DFT-r2SCAN gives monoclinic ordered Hf0.5Zr0.5I4 [C2, #5] a formation energy from the elements of -1.1 eV/atom.

DFT-r2SCAN gives cubic Li2HgCl4 [Fd-3m, #227] a formation energy from the elements of -1.5 eV/atom.

DFT-HSE06 predicts that RaCo2F6 [Fm-3m] has a formation energy from the elements of -3.0 eV/atom.

DFT-r2SCAN gives tetragonal ZrZnAlGe [I-4m2, #119] a formation energy from the elements of -0.4 eV/atom.